Relaxed structures from a DFT study of the etch step (*N)2(*NH)Si(NH2) + HF(g) + H2O(g) → (*N)2SiF(NH2)···*NH2 + H2O(g) (HF adding across the Si-N back bond (to *NH), with H2O as the proton's relay) on amorphous Si3N4 with 4.3 NH2 and 4.3 NH per nm²

They can include metastable forms, forms that only their symmetry keeps from distorting, and reference structures, such as a clean host or a free molecule. Many lattices were held, and may come from another functional. Learned potentials proposed many of the starting structures, and made any amorphous part.

A slab (1 F, 31 H, 46 N, 1 O and 31 Si atoms), relaxed in r2SCAN+rVV10 with the first 39 atoms held:
110
Lattice="10.7284 0 0 0.5929 10.8538 0 0 0 25" pbc="T T F"
H 2.188 4.547 6
H 5.754 2.33 6.18
H 10.494 4.261 6.169
H 3.997 7.335 6.398
H 6.981 8.052 6.418
H 3.483 2.948 6.589
H 6.258 10.457 6.727
H 5.228 4.859 6.786
Si 1.007 4.577 6.898
H 1.956 8.568 7.009
H 10.335 1.802 7.179
N 3.734 6.919 7.282
Si 5.192 1.868 7.478
N 3.711 2.662 7.536
N 8.811 6.255 7.483
H 2.967 10.382 7.474
N 5.474 0.144 7.553
H 8.732 0.884 7.606
H 11.187 8.916 7.608
N 0.959 6.191 7.706
Si 7.428 7.49 7.714
N 8.138 0.096 7.828
Si 4.791 5.75 7.882
Si 2.231 7.385 7.867
N 10.335 8.554 8.019
N 1.193 3.546 8.275
Si 10.277 6.88 8.401
N 3.258 10.443 8.433
Si 10.619 2.415 8.501
N 6.178 6.616 8.522
Si 6.697 0.455 8.707
N 6.376 2.136 8.839
Si 2.889 3.427 8.774
Si 9.291 9.658 8.783
Si 8.696 4.95 8.914
N 7.897 8.588 8.904
N 9.094 3.269 8.985
N 3.942 4.813 9.137
N 2.371 7.853 9.543
Si 2.257 0.793 9.617
N 0.535 1.142 9.571
Si 3.486 9.26 9.632
Si 7.497 3.03 9.838
N 9.805 5.959 9.785
N 7.271 4.738 9.886
N 3.081 2.254 9.988
N 4.978 8.633 10.02
Si 6.64 8.905 10.041
Si 6.426 6.199 10.219
N 7.09 10.525 10.338
N 9.634 10.531 10.32
Si 3.921 5.098 10.822
N 3.41 10.555 10.813
Si 10.513 0.28 10.904
Si 1.964 7.062 11.098
N 7.051 7.58 11.09
N 5.01 6.286 11.247
N 2.292 5.345 11.26
Si 10.03 5.735 11.447
N 7.793 2.462 11.463
Si 8.404 10.339 11.504
Si 3.655 2.448 11.61
N 4.636 3.79 11.588
Si 4.702 7.941 11.633
N 0.945 9.687 11.612
N 10.534 4.111 11.831
N 11.106 7.05 11.754
N 4.737 1.266 12.233
N 3.023 7.992 12.15
N 10.468 1.351 12.295
Si 9.432 2.786 12.291
Si 4.37 10.707 12.263
Si 1.474 4.262 12.393
Si 10.613 8.564 12.388
N 8.939 8.865 12.371
Si 6.443 1.789 12.535
H 5.074 4.014 12.479
N 8.705 6.001 12.491
N 2.224 2.692 12.557
Si 7.902 7.492 12.563
N 5.268 9.281 12.602
Si 2.137 9.37 12.823
N 7.367 0.391 12.908
Si 1.277 1.417 13.24
H 8.648 5.348 13.268
N 2.93 10.828 13.318
H 5.567 9.086 13.552
H 7.632 10.627 13.649
N 6.185 2.898 13.81
N 9.012 3.218 13.922
N 1.632 4.977 13.947
N 0.833 8.807 13.876
N 7.037 7.547 14.038
H 1.361 5.943 14.056
H 9.006 0.271 14.163
H 6.921 3.495 14.157
H 9.869 3.42 14.433
H 8.536 2.496 14.454
H 5.422 2.755 14.453
H 6.718 6.684 14.455
H 0.966 8.078 14.568
H 1.362 4.42 14.747
H 7.301 8.227 14.745
H 10.574 10.038 14.691
N 0.834 1.91 14.832
O 9.927 10.74 15.003
H 0.092 1.356 15.253
H 1.626 1.917 15.466
H 8.68 10.169 15.476
F 7.752 9.851 15.657

A slab (1 F, 31 H, 46 N, 1 O and 31 Si atoms), relaxed in r2SCAN+rVV10 with the first 39 atoms held:
110
Lattice="10.7284 0 0 0.5929 10.8538 0 0 0 25" pbc="T T F"
H 2.188 4.547 6
H 5.754 2.33 6.18
H 10.494 4.261 6.169
H 3.997 7.335 6.398
H 6.981 8.052 6.418
H 3.483 2.948 6.589
H 6.258 10.457 6.727
H 5.228 4.859 6.786
Si 1.007 4.577 6.898
H 1.956 8.568 7.009
H 10.335 1.802 7.179
N 3.734 6.919 7.282
Si 5.192 1.868 7.478
N 3.711 2.662 7.536
N 8.811 6.255 7.483
H 2.967 10.382 7.474
N 5.474 0.144 7.553
H 8.732 0.884 7.606
H 11.187 8.916 7.608
N 0.959 6.191 7.706
Si 7.428 7.49 7.714
N 8.138 0.096 7.828
Si 4.791 5.75 7.882
Si 2.231 7.385 7.867
N 10.335 8.554 8.019
N 1.193 3.546 8.275
Si 10.277 6.88 8.401
N 3.258 10.443 8.433
Si 10.619 2.415 8.501
N 6.178 6.616 8.522
Si 6.697 0.455 8.707
N 6.376 2.136 8.839
Si 2.889 3.427 8.774
Si 9.291 9.658 8.783
Si 8.696 4.95 8.914
N 7.897 8.588 8.904
N 9.094 3.269 8.985
N 3.942 4.813 9.137
N 2.371 7.853 9.543
Si 2.258 0.793 9.619
N 0.537 1.144 9.571
Si 3.487 9.261 9.632
Si 7.498 3.029 9.841
N 9.8 5.964 9.781
N 7.274 4.74 9.891
N 3.079 2.256 9.993
N 4.979 8.632 10.018
Si 6.641 8.908 10.042
Si 6.427 6.201 10.219
N 7.094 10.527 10.34
N 9.639 10.533 10.32
Si 3.93 5.091 10.823
N 3.414 10.555 10.813
Si 10.519 0.282 10.91
Si 1.968 7.056 11.1
N 7.046 7.584 11.094
N 5.012 6.285 11.248
N 2.303 5.336 11.278
Si 10.018 5.74 11.437
N 7.796 2.459 11.464
Si 8.41 10.341 11.506
Si 3.662 2.45 11.613
N 4.653 3.786 11.584
Si 4.706 7.941 11.631
N 0.945 9.681 11.61
N 10.514 4.113 11.807
N 11.107 7.041 11.75
N 4.736 1.265 12.238
N 3.027 7.984 12.15
N 10.488 1.351 12.303
Si 9.438 2.771 12.292
Si 4.367 10.706 12.269
Si 1.437 4.246 12.371
Si 10.616 8.558 12.384
N 8.944 8.862 12.366
Si 6.448 1.78 12.54
H 5.109 3.997 12.471
N 8.71 6.011 12.499
N 2.235 2.716 12.569
Si 7.9 7.5 12.566
N 5.267 9.28 12.602
Si 2.137 9.365 12.817
N 7.379 0.39 12.908
H 8.592 5.323 13.236
Si 1.312 1.427 13.289
N 2.923 10.817 13.316
H 5.567 9.087 13.552
H 7.696 10.64 13.68
N 6.19 2.9 13.811
N 9.039 3.242 13.921
N 0.842 8.783 13.871
N 1.325 4.868 13.994
N 7.036 7.553 14.043
H 0.865 5.769 14.066
H 9.179 0.312 14.195
H 6.979 3.412 14.183
H 9.862 3.654 14.356
H 8.717 2.503 14.537
H 5.488 2.673 14.501
H 2.207 4.92 14.494
H 6.763 6.683 14.478
H 0.994 8.035 14.538
H 7.307 8.243 14.739
H 10.642 9.998 14.712
N 1.014 1.871 14.9
O 10.018 10.722 15.03
H 1.004 2.861 15.109
H 8.752 10.182 15.442
H 0.358 1.346 15.462
F 7.812 9.874 15.607

A slab (1 F, 31 H, 46 N, 1 O and 31 Si atoms), relaxed in r2SCAN+rVV10 with the first 39 atoms held:
110
Lattice="10.7284 0 0 0.5929 10.8538 0 0 0 25" pbc="T T F"
H 2.188 4.547 6
H 5.754 2.33 6.18
H 10.494 4.261 6.169
H 3.997 7.335 6.398
H 6.981 8.052 6.418
H 3.483 2.948 6.589
H 6.258 10.457 6.727
H 5.228 4.859 6.786
Si 1.007 4.577 6.898
H 1.956 8.568 7.009
H 10.335 1.802 7.179
N 3.734 6.919 7.282
Si 5.192 1.868 7.478
N 3.711 2.662 7.536
N 8.811 6.255 7.483
H 2.967 10.382 7.474
N 5.474 0.144 7.553
H 8.732 0.884 7.606
H 11.187 8.916 7.608
N 0.959 6.191 7.706
Si 7.428 7.49 7.714
N 8.138 0.096 7.828
Si 4.791 5.75 7.882
Si 2.231 7.385 7.867
N 10.335 8.554 8.019
N 1.193 3.546 8.275
Si 10.277 6.88 8.401
N 3.258 10.443 8.433
Si 10.619 2.415 8.501
N 6.178 6.616 8.522
Si 6.697 0.455 8.707
N 6.376 2.136 8.839
Si 2.889 3.427 8.774
Si 9.291 9.658 8.783
Si 8.696 4.95 8.914
N 7.897 8.588 8.904
N 9.094 3.269 8.985
N 3.942 4.813 9.137
N 2.371 7.853 9.543
Si 2.26 0.794 9.619
N 0.538 1.148 9.576
Si 3.488 9.26 9.63
Si 7.492 3.03 9.845
N 9.8 5.963 9.785
N 7.272 4.739 9.886
N 3.084 2.259 9.991
N 4.979 8.629 10.021
Si 6.642 8.904 10.043
Si 6.426 6.198 10.217
N 7.094 10.523 10.334
N 9.637 10.538 10.316
Si 3.929 5.095 10.825
N 3.412 10.552 10.811
Si 10.513 0.286 10.907
Si 1.969 7.062 11.097
N 7.061 7.572 11.086
N 5.012 6.288 11.248
N 2.302 5.345 11.266
Si 10.04 5.731 11.438
N 7.777 2.471 11.475
Si 8.408 10.337 11.501
Si 3.663 2.451 11.61
N 4.651 3.794 11.612
Si 4.697 7.942 11.633
N 0.952 9.69 11.602
N 10.537 4.105 11.816
N 11.112 7.049 11.752
N 4.739 1.262 12.205
N 3.022 7.992 12.153
N 10.471 1.354 12.307
Si 9.421 2.777 12.299
Si 4.374 10.707 12.258
Si 1.471 4.263 12.391
Si 10.62 8.569 12.378
N 8.95 8.864 12.357
H 5.058 4.054 12.508
N 8.707 5.995 12.489
Si 6.447 1.761 12.567
N 2.231 2.698 12.559
Si 7.913 7.5 12.554
N 5.267 9.278 12.598
Si 2.137 9.378 12.819
N 7.364 0.364 12.897
Si 1.285 1.425 13.24
N 2.933 10.833 13.316
H 8.875 5.559 13.387
H 5.609 9.101 13.536
H 7.71 10.619 13.681
N 6.134 2.764 13.938
N 8.954 3.026 13.945
N 1.618 5 13.937
N 0.828 8.824 13.868
H 1.463 5.995 14.002
N 7.086 7.561 14.045
H 8.323 3.801 14.097
H 9.081 0.485 14.321
H 5.23 2.583 14.356
H 6.657 6.735 14.437
H 6.855 2.744 14.646
H 9.756 3.087 14.568
H 0.95 8.113 14.58
H 1.245 4.508 14.738
H 7.33 8.25 14.75
H 10.56 10.094 14.671
N 0.841 1.939 14.826
O 9.967 10.791 15.077
H 0.187 1.327 15.31
H 1.648 2.086 15.424
H 8.715 10.215 15.489
F 7.788 9.871 15.648

A slab (1 F, 31 H, 46 N, 1 O and 31 Si atoms), relaxed in r2SCAN+rVV10 with the first 39 atoms held:
110
Lattice="10.7284 0 0 0.5929 10.8538 0 0 0 25" pbc="T T F"
H 2.188 4.547 6
H 5.754 2.33 6.18
H 10.494 4.261 6.169
H 3.997 7.335 6.398
H 6.981 8.052 6.418
H 3.483 2.948 6.589
H 6.258 10.457 6.727
H 5.228 4.859 6.786
Si 1.007 4.577 6.898
H 1.956 8.568 7.009
H 10.335 1.802 7.179
N 3.734 6.919 7.282
Si 5.192 1.868 7.478
N 3.711 2.662 7.536
N 8.811 6.255 7.483
H 2.967 10.382 7.474
N 5.474 0.144 7.553
H 8.732 0.884 7.606
H 11.187 8.916 7.608
N 0.959 6.191 7.706
Si 7.428 7.49 7.714
N 8.138 0.096 7.828
Si 4.791 5.75 7.882
Si 2.231 7.385 7.867
N 10.335 8.554 8.019
N 1.193 3.546 8.275
Si 10.277 6.88 8.401
N 3.258 10.443 8.433
Si 10.619 2.415 8.501
N 6.178 6.616 8.522
Si 6.697 0.455 8.707
N 6.376 2.136 8.839
Si 2.889 3.427 8.774
Si 9.291 9.658 8.783
Si 8.696 4.95 8.914
N 7.897 8.588 8.904
N 9.094 3.269 8.985
N 3.942 4.813 9.137
N 2.371 7.853 9.543
Si 2.259 0.796 9.614
N 0.538 1.138 9.562
Si 3.486 9.26 9.635
Si 7.495 3.032 9.83
N 9.806 5.958 9.786
N 7.269 4.739 9.883
N 3.076 2.265 9.999
N 4.981 8.639 10.034
Si 6.644 8.908 10.045
Si 6.425 6.202 10.218
N 7.097 10.529 10.344
N 9.638 10.525 10.317
Si 3.91 5.109 10.815
N 3.416 10.563 10.807
Si 10.521 0.264 10.897
Si 1.955 7.078 11.109
N 7.052 7.58 11.087
N 5.008 6.285 11.243
N 2.286 5.352 11.266
Si 10.029 5.745 11.449
N 7.779 2.463 11.453
Si 8.418 10.335 11.514
Si 3.643 2.453 11.622
N 4.63 3.802 11.608
Si 4.706 7.94 11.645
N 0.954 9.675 11.608
N 10.528 4.116 11.838
N 11.098 7.058 11.769
N 4.733 1.271 12.225
N 3.029 7.996 12.155
N 10.479 1.356 12.267
Si 9.434 2.775 12.271
Si 4.371 10.701 12.255
Si 1.466 4.271 12.401
Si 10.612 8.581 12.43
N 8.932 8.86 12.372
Si 6.441 1.756 12.511
H 5.004 4.13 12.488
N 8.694 5.993 12.488
N 2.222 2.699 12.585
Si 7.897 7.489 12.563
N 5.28 9.281 12.613
Si 2.13 9.368 12.844
N 7.385 0.396 12.907
Si 1.268 1.398 13.224
H 8.657 5.341 13.265
N 2.941 10.83 13.313
H 5.455 9.146 13.604
H 7.736 10.641 13.683
N 6.212 2.765 13.933
N 8.986 3.186 13.907
N 0.836 8.835 13.879
H 6.86 3.543 14.032
N 1.629 4.989 13.954
N 7.029 7.451 14.036
H 5.257 3.051 14.111
H 1.365 5.959 14.064
H 8.567 2.397 14.391
H 9.835 3.407 14.424
H 7.012 6.587 14.556
H 0.909 8.211 14.67
H 6.982 8.247 14.657
N 0.777 1.831 14.83
H 1.378 4.436 14.762
H 10.76 1.235 15.177
H 6.422 1.892 15.353
F 6.449 9.963 15.377
H 1.544 1.766 15.492
H 6.681 10.849 15.767
O 6.424 1.325 16.198
H 7.301 1.388 16.588

A slab (1 F, 31 H, 46 N, 1 O and 31 Si atoms), relaxed in r2SCAN+rVV10 with the first 39 atoms held:
110
Lattice="10.7284 0 0 0.5929 10.8538 0 0 0 25" pbc="T T F"
H 2.188 4.547 6
H 5.754 2.33 6.18
H 10.494 4.261 6.169
H 3.997 7.335 6.398
H 6.981 8.052 6.418
H 3.483 2.948 6.589
H 6.258 10.457 6.727
H 5.228 4.859 6.786
Si 1.007 4.577 6.898
H 1.956 8.568 7.009
H 10.335 1.802 7.179
N 3.734 6.919 7.282
Si 5.192 1.868 7.478
N 3.711 2.662 7.536
N 8.811 6.255 7.483
H 2.967 10.382 7.474
N 5.474 0.144 7.553
H 8.732 0.884 7.606
H 11.187 8.916 7.608
N 0.959 6.191 7.706
Si 7.428 7.49 7.714
N 8.138 0.096 7.828
Si 4.791 5.75 7.882
Si 2.231 7.385 7.867
N 10.335 8.554 8.019
N 1.193 3.546 8.275
Si 10.277 6.88 8.401
N 3.258 10.443 8.433
Si 10.619 2.415 8.501
N 6.178 6.616 8.522
Si 6.697 0.455 8.707
N 6.376 2.136 8.839
Si 2.889 3.427 8.774
Si 9.291 9.658 8.783
Si 8.696 4.95 8.914
N 7.897 8.588 8.904
N 9.094 3.269 8.985
N 3.942 4.813 9.137
N 2.371 7.853 9.543
Si 2.261 0.794 9.62
N 0.54 1.151 9.576
Si 3.49 9.259 9.629
Si 7.493 3.03 9.844
N 9.798 5.957 9.782
N 7.272 4.739 9.887
N 3.082 2.26 9.993
N 4.982 8.628 10.021
Si 6.645 8.904 10.044
Si 6.428 6.198 10.218
N 7.095 10.524 10.334
N 9.638 10.543 10.315
Si 3.934 5.093 10.826
N 3.416 10.552 10.81
Si 10.513 0.293 10.908
Si 1.97 7.065 11.097
N 7.065 7.571 11.088
N 2.314 5.349 11.292
N 5.015 6.288 11.25
Si 10.041 5.741 11.436
N 7.776 2.474 11.475
Si 8.41 10.341 11.5
Si 3.662 2.451 11.612
N 4.655 3.791 11.608
Si 4.699 7.943 11.632
N 0.955 9.704 11.608
N 11.105 7.068 11.705
N 10.533 4.109 11.815
N 4.737 1.262 12.213
N 3.025 7.99 12.157
N 10.47 1.362 12.308
Si 9.417 2.782 12.301
Si 4.372 10.707 12.26
Si 1.453 4.27 12.392
Si 10.622 8.571 12.365
N 8.952 8.873 12.354
H 5.09 4.038 12.494
N 8.718 6.004 12.502
Si 6.448 1.763 12.566
N 2.232 2.707 12.565
Si 7.919 7.507 12.556
N 5.268 9.279 12.599
Si 2.133 9.372 12.826
N 7.365 0.368 12.898
Si 1.285 1.426 13.241
N 2.93 10.832 13.318
H 8.959 5.631 13.415
H 5.612 9.098 13.536
H 7.712 10.623 13.682
N 6.132 2.777 13.929
N 8.953 3.042 13.946
N 1.424 5.08 13.922
N 0.831 8.784 13.862
N 7.086 7.57 14.046
H 8.38 3.864 14.085
H 2.215 5.685 14.106
H 9.104 0.413 14.287
H 5.254 2.552 14.381
H 6.717 6.725 14.455
H 0.962 7.989 14.48
H 6.882 2.798 14.608
H 9.758 3.069 14.569
H 1.246 4.489 14.725
H 7.339 8.261 14.747
H 10.579 10.03 14.683
N 0.834 1.93 14.83
O 9.985 10.746 15.063
H 0.172 1.312 15.296
H 1.636 2.053 15.437
H 8.727 10.199 15.486
F 7.791 9.878 15.648

A slab (1 F, 31 H, 46 N, 1 O and 31 Si atoms), relaxed in r2SCAN+rVV10 with the first 39 atoms held:
110
Lattice="10.7284 0 0 0.5929 10.8538 0 0 0 25" pbc="T T F"
H 2.188 4.547 6
H 5.754 2.33 6.18
H 10.494 4.261 6.169
H 3.997 7.335 6.398
H 6.981 8.052 6.418
H 3.483 2.948 6.589
H 6.258 10.457 6.727
H 5.228 4.859 6.786
Si 1.007 4.577 6.898
H 1.956 8.568 7.009
H 10.335 1.802 7.179
N 3.734 6.919 7.282
Si 5.192 1.868 7.478
N 3.711 2.662 7.536
N 8.811 6.255 7.483
H 2.967 10.382 7.474
N 5.474 0.144 7.553
H 8.732 0.884 7.606
H 11.187 8.916 7.608
N 0.959 6.191 7.706
Si 7.428 7.49 7.714
N 8.138 0.096 7.828
Si 4.791 5.75 7.882
Si 2.231 7.385 7.867
N 10.335 8.554 8.019
N 1.193 3.546 8.275
Si 10.277 6.88 8.401
N 3.258 10.443 8.433
Si 10.619 2.415 8.501
N 6.178 6.616 8.522
Si 6.697 0.455 8.707
N 6.376 2.136 8.839
Si 2.889 3.427 8.774
Si 9.291 9.658 8.783
Si 8.696 4.95 8.914
N 7.897 8.588 8.904
N 9.094 3.269 8.985
N 3.942 4.813 9.137
N 2.371 7.853 9.543
Si 2.258 0.793 9.618
N 0.536 1.145 9.572
Si 3.487 9.26 9.631
Si 7.498 3.03 9.838
N 9.805 5.951 9.783
N 7.271 4.738 9.886
N 3.082 2.254 9.988
N 4.978 8.631 10.018
Si 6.64 8.907 10.041
Si 6.428 6.2 10.219
N 7.09 10.527 10.339
N 9.635 10.535 10.319
Si 3.925 5.096 10.823
N 3.414 10.555 10.813
Si 10.513 0.285 10.904
Si 1.963 7.066 11.096
N 7.047 7.584 11.092
N 5.012 6.285 11.248
N 2.302 5.35 11.28
Si 10.03 5.742 11.447
N 7.791 2.464 11.464
Si 8.405 10.343 11.504
Si 3.654 2.448 11.611
N 4.637 3.789 11.59
Si 4.705 7.942 11.631
N 0.947 9.696 11.616
N 11.098 7.066 11.715
N 10.531 4.116 11.845
N 4.734 1.267 12.239
N 3.025 7.987 12.157
N 10.465 1.355 12.296
Si 9.429 2.789 12.297
Si 4.367 10.706 12.267
Si 1.464 4.271 12.399
Si 10.614 8.565 12.377
N 8.939 8.872 12.368
Si 6.442 1.789 12.535
H 5.093 4.001 12.476
N 8.702 6.007 12.489
N 2.222 2.697 12.555
Si 7.904 7.5 12.563
N 5.267 9.282 12.602
Si 2.13 9.365 12.829
N 7.369 0.394 12.909
Si 1.277 1.42 13.239
H 8.68 5.382 13.29
N 2.925 10.826 13.321
H 5.58 9.086 13.547
H 7.646 10.63 13.654
N 6.184 2.91 13.803
N 9.009 3.212 13.931
N 1.491 5.063 13.935
N 0.832 8.773 13.87
H 2.2 5.777 14.047
N 7.041 7.557 14.04
H 9.059 0.241 14.155
H 6.954 3.463 14.156
H 9.856 3.474 14.432
H 8.584 2.467 14.474
H 5.477 2.705 14.493
H 6.745 6.69 14.466
H 0.964 7.971 14.48
H 1.46 4.462 14.749
H 7.313 8.24 14.743
H 10.595 9.987 14.702
N 0.838 1.921 14.83
O 9.958 10.708 15.001
H 0.098 1.367 15.254
H 1.632 1.919 15.463
H 8.698 10.173 15.464
F 7.76 9.878 15.643
